DFT results

tetragonal Al2GeTe (I-42d) by hybrid DFT (HSE06) => κL along the highest-κL direction (BTE, HSE06, 300 K) 23.00 W/mK
SrPd4As2 (P42/mnm) by DFT (r2SCAN) => ρ(300 K) for 8 nm × 8 nm wire (r2SCAN, SOC-corrected where applicable) 35.5 micro-ohm cm, Drude momentum relaxation time of electrons at room temperature in r2SCAN, with any spin-orbit coupling correction included 10.7 fs, Ziman resistivity ρe-ph at T = 77 K (r²SCAN plus SOC correction, if any) 7.07 micro-ohm cm, bare plasma frequency from the r2SCAN functional, after any correction for spin-orbit effects 3.50 eV, d ln ρe-ph/dT at room temperature (r2SCAN, SOC-corrected where applicable) 0.350 % per K, ratio of the resistivity along the least conductive direction to that along the most conductive 2.06
Ti4N3 (R-3m), (10-14) surface by DFT (r2SCAN) => WF 3.08 eV
orthorhombic InSc2O (Cmcm), temperature: 300, grain: 20, mass of: In, mass: 37.7 by Boltzmann equation in r2SCAN, with In's mass set to 37.7 (remark: without scattering by electrons; metallic, and in good metals electrons carry most of the heat; the lattice part leaves out scattering by electrons, so may be too high) => r2SCAN lattice thermal conductivity κ_lat in the b direction at room temperature from the Boltzmann transport equation with one element's mass altered 6.53 W/mK, κL along c at room temperature (r2SCAN BTE, mass of one atomic species changed) 21.12 W/mK, direction-averaged κL (20 nm grains, 300 K, r²SCAN phonon BTE, one element's mass changed) 7.08 W/mK
hexagonal CrTiAs (P-62m) by DFT (r2SCAN) => cell volume per atom 14.9 Å^3/atom
monoclinic Ta2Sn3CdO9 (Cm) by G0W0@r2SCAN (with r2SCAN's spin-orbit coupling added) => calculated spin-orbit-corrected G0W0 minimum direct gap 3.72 eV, calculated G₀W₀+SOC gap difference Eg(direct) − Eg(fundamental) 0.02 eV
UIrGe (Pnma) by DFT (r2SCAN) => total magnetic moment per atom 0.00 μB/atom
cubic Sb5S8 (F-43m) by Meep, on r2SCAN+rVV10 => polarization extinction ratio (PER) of the wire grid at 193 nm 14.1 dB, transmission of the wire grid at 193 nm 27 %
monoclinic ZrCu2Sr2S5 (C2/m), temperature: 900, bands: hse06, doping: 19 by Boltzmann transport in two models of scattering (r2SCAN's bands fitted to HSE06's, with spin-orbit coupling) => two-signed Seebeck coefficient S (T = 900 K) 0.0 μV K⁻¹
kyawthuite (BiSbO4) (C2/c) by Boltzmann equation in r2SCAN => Wigner coherence term as a fraction of the total lattice thermal conductivity at room temperature (r2SCAN, Boltzmann transport) 3.43 %, ratio of maximum to minimum directional lattice thermal conductivity at room temperature from the Boltzmann transport equation with the r2SCAN functional 1.74, κ_lat along the lowest-conductivity axis (T = 300 K, r²SCAN) 6.18 W/mK, mean fractional phonon linewidth at room temperature from r²SCAN Boltzmann transport calculations 1.43 %, κl,avg (300 K, phonon BTE, r2SCAN) 7.94 W/mK
rhombohedral aluminum monotelluride (AlTe) (R3m) by r2SCAN+D4 => phononic thermal conductivity κph parallel to the crystallographic a axis at room temperature from the BTE at the r2SCAN level 25.00 W/mK, lattice thermal conductivity along the b axis at room temperature (BTE, r2SCAN) 25.00 W/mK, κph ∥ c (300 K, BTE, r2SCAN) 1.29 W/mK, four-phonon contribution to the total scattering rate of heat-carrying phonons at room temperature (BTE, r2SCAN) 15.1 %, phonon MFP at 50% of cumulative κL at room temperature from the Boltzmann transport equation with r2SCAN 106.1 nm, direction-averaged phonon thermal conductivity of the isotopically pure crystal at room temperature from the Boltzmann transport equation with r2SCAN 19.37 W/mK
tetragonal Bi16O25 (I-42m) by DFT (r2SCAN) => E_form -1.22 eV/atom
rhombohedral Ir3VHf2 (R-3m), (01-15) surface plane by DFT (r2SCAN) => WF 4.26 eV
monoclinic MoLaO4 (C2/c) by r2SCAN+rVV10 => bulk elastic modulus 135 GPa
CaCu3Zn2 (Cmmm) by DFT (r2SCAN) => G-modulus 39 GPa, Young's modulus (Y) 103 GPa
orthorhombic Bi2SnPd6 (Pnma), wavelength: 633, thickness: 10 by r2SCAN+rVV10 => CIE b* 5, chroma C* 5, planar-surface αs 37 %, visible light transmittance of a film 10 nm thick 26 %, width of the hyperbolic energy window 0.00 eV, absolute reflectance anisotropy between polarizations at 633 nm 2 points
hexagonal zinc sulfide by an optimally tuned hybrid with spin-orbit coupling => calculated electronic band gap 4.06 eV [lab value: band gap = 3.91 eV (2H, 2 K, gap at Gamma)]
orthorhombic samarium aluminate by harmonic phonons in HSE06 (as a correction to r2SCAN's) => average phonon frequency (HSE06) 392.4 cm^-1, HSE06 zero-point energy 73.0 meV per atom, HSE06-calculated lowest vibrational frequency among modes that double the unit cell (negative for an unstable mode) 77 cm^-1, highest phonon wavenumber from the HSE06 hybrid functional 760 cm^-1
orthorhombic Zr3S4 (Cmmm) by DFT (r2SCAN) => principal plasma energy ratio ħω_p,mid/ħω_p,max 0.81, planar-surface αs 37 %, visible light transmittance of a film 10 nm thick 65 %, −Re(ε)/Im(ε) at a wavelength of 633 nm 1.44, reflectance R at λ = 633 nm 69 %, absolute reflectance anisotropy between polarizations at 633 nm 5 points
Cu3Mo2O8(OH)2 (P-1) by r2SCAN+U (remark: the magnetic order is undecided) => maximum local magnetic moment 0.69 μ_B, saturation magnetic polarisation Js 0.00 T, energy change from FM to the most stable non-FM ordering -2 meV per magnetic atom
tetragonal AgLaF4 (P4/mmm) by DFT (r2SCAN) => bulk elastic modulus 74 GPa
LiSc3O4 (Pm-3m) by r2SCAN, harmonic => min. optical phonon freq. at Γ (DFT-r2SCAN, neg. if imag.) 225 cm^-1, ω_max(Γ) (r2SCAN, no LO-TO splitting) 521 cm^-1, lowest phonon frequency at cell-doubling wave vectors from r2SCAN (negative values denote imaginary modes) 160 cm^-1, r2SCAN most negative phonon frequency (0 if no imaginary modes) 0 cm^-1, maximum phonon wavenumber at the r2SCAN level 521 cm^-1, ⟨ωph⟩ (r2SCAN) 351 cm^-1
monoclinic SnHgAg2TeSe3 (Cm) by hybrid DFT (HSE06) => calculated direct band gap 0.28 eV
MgCoTi(PO4)3 (R3c) by r2SCAN+U => E_form -2.55 eV/atom
Cd2SiO4 (Pnma) by hybrid DFT (HSE06) => static εr 9.3
tetragonal Ga3RhYGe (I4/mmm), (116) surface plane by DFT (r2SCAN) => surface energy per unit area 0.76 J/m2
Cu8GeS6 (Pmn21), temperature: 300 by Boltzmann equation in the hybrid HSE06 => average phonon linewidth-to-frequency ratio at room temperature from the Boltzmann transport equation with HSE06 21.68 %
Fe4Pd5 (I4/mmm), j: 0.6, double counting: fixed, bands: r2scan, kelvin: 600 by r2SCAN+DMFT at 600 K with J = 0.6 eV and a fixed double counting, paramagnetic, with an assumed rate for phonons => DMFT-calculated dc resistivity in the PM phase at 600 K 91 micro-ohm cm, Seebeck coefficient S of the paramagnetic phase at T = 600 K from DMFT -5 μV K⁻¹
monoclinic BaTe4O9 (C2/c) by r2SCAN, without spin-orbit coupling, over all directions => average electron effective mass 2.00 m_e
hexagonal Nb3ZnS6 (P6322) by r2SCAN, with independent particles => imaginary refractive index k of the film at 365 nm 1.72, film n at 365 nm 2.81
rhombohedral hexalithium uranate (Li6UO6) (R-3m) by DFT (r2SCAN) => total magnetic moment per atom 0.00 μB/atom
tetragonal ZnBaPF (P4/nmm) by DFT (r2SCAN) => phononic thermal conductivity κph parallel to the crystallographic a axis at room temperature from the BTE at the r2SCAN level 5.33 W/mK, lattice thermal conductivity along the b axis at room temperature (BTE, r2SCAN) 5.33 W/mK, κph ∥ c (300 K, BTE, r2SCAN) 3.77 W/mK, phonon MFP at 50% of cumulative κL at room temperature from the Boltzmann transport equation with r2SCAN 29.7 nm, direction-averaged phonon thermal conductivity of the isotopically pure crystal at room temperature from the Boltzmann transport equation with r2SCAN 4.87 W/mK, four-phonon contribution to the total scattering rate of heat-carrying phonons at room temperature (BTE, r2SCAN) 7.0 %